Simulation summary

| formula | case | method | remark | Arrhenius activation energy of the defect diffusivity (q = +1, 100–400 °C) [eV] | log10 D0 (cm²/s), q = +1, 100–400 °C |
|---|---|---|---|---|---|
| H interstitial in amorphous In-Ga-Zn-O (In:Ga:Zn = 1:4:1) | structure 3, 174 atoms per cell | HSE06 + transition-state theory with r2SCAN prefactors | a learned potential made the glass; the activation energy is too high, to judge by measurements | 1.31 | -1.8 |